Calculated properties

When a LaOCl(001)/LaBr3(10-11) junction is calculated with r²SCAN+rVV10 with HSE06 band edges, the valence band discontinuity ΔE_v (positive if higher in the film) is -0.671 eV and the conduction band discontinuity ΔE_c (positive if higher in the film) is 0.528 eV.
We ran r²SCAN+rVV10 with HSE06 band edges on Fm-3m Li2S(110) on R3m BaTiO3(11-20) and found that its valence band discontinuity ΔE_v (positive if higher in the film) is 2.08 eV and its conduction band discontinuity ΔE_c (positive if higher in the film) is 2.73 eV.
We ran r²SCAN+rVV10 with HSE06 band edges on Fm-3m BaF2(111) on I41/amd CaCrO4(100) and found that its valence band discontinuity ΔE_v (positive if higher in the film) is -0.699 eV and its conduction band discontinuity ΔE_c (positive if higher in the film) is 4.58 eV.
When Fm-3m Ar(110) on I41/amd TiO2(101) is calculated with r²SCAN+rVV10 with HSE06 band edges, the valence band discontinuity ΔE_v (positive if higher in the film) is -2.69 eV and the conduction band discontinuity ΔE_c (positive if higher in the film) is 4.13 eV.